DFT results

HSE06 ΔSCF on r2SCAN+rVV10 geometries run on α-cristobalite SiO2(101) with 4.9 Q³ silanols/nm², C atom (in C4H13N2OSn; bonded to 3 H and N; one of 4 alike) of the adsorbed product of the step O-Sn(NMe2)3* + H2O → O-Sn(NMe2)2(OH)* + HNMe2 (earlier: Sn(NMe2)4 binds at O-H and loses NMe2 as HNMe2), coverage 0.61 per nm² (remark: not checked against measurements; the product may have lower forms) finished: C 1s CLS w.r.t. C coordinated to 3 H and 1 N in a free Sn(NMe2)4 molecule = 0.27 eV
PBEsol ΔSCF on r2SCAN+rVV10 geometries run on bare Ru(0001), C atom (bonded to H and 2 C, and to 3 Ru of the surface; one of 2 alike) of intact adsorbed MgCp2, coverage 0.99 per nm² (remark: not checked against measurements; partly dissociated, with a bond stretched by over 18%) finished: core-level C 1s binding-energy shift (relative to C bonded to H, 2 C and Mg in gaseous MgCp2, after adding the adsorbate-free surface's work function) = 0.12 eV
r2SCAN ΔSCF on r2SCAN+rVV10 geometries run on hydroxylated monoclinic HfO2(001), with 7.6 bridging OH per nm², C atom (in C6H18N3Sn; bonded to 3 H and N; C-N 1.48 Å; one of 5 alike) of the adsorbed product of the step O-H* + Sn(NMe2)4 → O-Sn(NMe2)3* + HNMe2, coverage 0.95 per nm² (remark: not checked against measurements; the product may have lower forms) finished: C 1s CLS w.r.t. C coordinated to 3 H and 1 N in a free Sn(NMe2)4 molecule = -0.80 eV, ΔBE_initial(C 1s) vs. C bonded to 3 H and N in Sn(NMe2)4(g) = 0.28 eV, final-state (screening) part of the C 1s shift (relative to C bonded to 3 H and N in gaseous Sn(NMe2)4) = -1.08 eV
HSE06 ΔSCF on r2SCAN+rVV10 geometries run on clean α-Al2O3(0001) surface, C atom (bonded to 3 H and Ga; C-Ga 1.98 Å) of intact adsorbed GaMe3, coverage 0.73 per nm² (remark: not checked against measurements; at best metastable, as a reacted form is lower) finished: ΔBE(C 1s) vs. C bonded to 3 H and Ga in GaMe3(g) = -0.46 eV